Computed values

| Compound | Functional | Remark | Nearest-neighbor O–Ta distance in charge state -1 [Å] | Bader charge of the O atom in charge state -1 [e] |
|---|---|---|---|---|
| Ta on Mo's site beside O on S's site in free-standing monolayer 2H-MoS2 | HSE | such sites, shapes and spins missed their lab check | 2.04 | -1.14 |